Simulation summary

Task: estimate the r2SCAN-D4//PBE0-D3(BJ) result for gaseous IrCl3 (10 Pa in N2 diluent (100 Pa)) (remark: not checked against measurements; an entropy counts only the lowest spin's states; a ground state's spin is unsure).
Answer: log10 of the fraction of formula units in monomeric form at equilibrium at 100 °C -9.1, log10 of the fraction of formula units in monomeric form at equilibrium at 200 °C -5.6, log10 of the fraction of formula units in monomeric form at equilibrium at 300 °C -3.3 and log10 of the fraction of formula units in monomeric form at equilibrium at 400 °C -1.8